Calculated properties

Q: What does r2SCAN give for Rh2CrGa in I4/mmm, no. 139?
A: The electric field gradient V_zz at Ga is -0.66 ×10²¹ V/m², the η of the EFG at Ga is 0.08, the Ga quadrupolar coupling constant C_Q (absolute value) is 2.72 MHz and the frequency of the uppermost Ga NQR line is 1.36 MHz.

Task: estimate the r2SCAN result for Ce2PuS6 in Immm, no. 71.
Answer: energy offset ΔE to the next same-spin valence band 0.17 eV